When Mg on Al's site next to a vacancy of N in wurtzite AlN [P63mc] (charge -1, spin 1/2, about Cs symmetry, nucleus: Al with 3 N at 1.90 to 1.94 Å, 3.12 Å from the atom with the most spin, mean of 2 alike) is calculated with r2SCAN on HSE06 geometries (remark: the isotropic part lacks core polarization), the ²⁷Al isotropic hyperfine coupling constant is 84.6 MHz and the axial part b of the aluminum-27 hyperfine interaction (A∥ = A_iso + 2b) is 12.2 MHz.
When the Zn-Ga pair (ZnAl–GaAl) in α-aluminum(III) oxide (charge +1, spin 1, about C1 symmetry, nucleus: Al with 6 O at 1.83 to 1.99 Å, 1.89 Å from the atom with the most spin) is calculated with r2SCAN on HSE06 geometries (remark: HSE06, which gave the structure, may spread the hole too far; the isotropic part lacks core polarization), the ²⁷Al isotropic hyperfine coupling constant is -9.33 MHz and the axial part b of the aluminum-27 hyperfine interaction (A∥ = A_iso + 2b) is 0.46 MHz.